DFT results

cubic Cs2TlRuF6 (1 1 0) [#225] (6.5 Å film) was studied in PBEsol, where its surface energy equals 0.19 J/m2. Within PBEsol, the (110) surface of MgCu2In [Fm-3m] (6.6 Å film) is found to have a surface energy of 1.03 J/m2.